Crystal  Space group  Method  Remark  Energy of formation [eV per atom]
AlAsBN  R3m, #160  DFT-PBEsol  -  -0.60
ordered Cd0.6Mg0.4S0.8Se0.2  R3m, #160  DFT-PBE  -  -0.92
Zr5C2O3  R-3m  LAK  doubtful: it includes the strain energy of another functional's geometry  -1.90
Au3CsS2  P-3m1, #164  DFT-PBEsol  -  -0.46
AlB3N4  P-6m2, #187  DFT (LDA)  -  -1.04
AuCs2I6P  P4/mmm, #123  DFT-r2SCAN  -  -0.86
AgF2Na  P3m1, #156  DFT-r2SCAN  -  -2.07
ordered Ga0.5Al0.5NO4  C2, #5  SevenNet-0 (machine-learned potential)  -  -0.82
CGe2SnV2  I-4m2, #119  DFT-PBEsol  -  0.27
HfS2  Fm-3m, #225  DFT-r2SCAN  -  -1.44
Al3As2Ga2N3  Cm, #8  DFT-PBEsol  -  -0.58
LaScO3  P3m1  DFT-PBE  -  -3.35
AgSbSeTe  R3m, #160  RPBE  doubtful: it includes the strain energy of another functional's geometry  -0.09
Ag3Au3Sn2  Pmm2, #25  DFT-PBEsol  -  0.03
Gd4CoPb8  Pmm2  PBE+U  -  -0.27
Co7Ge6V4  Im-3m, #229  DFT (LDA)  -  -0.30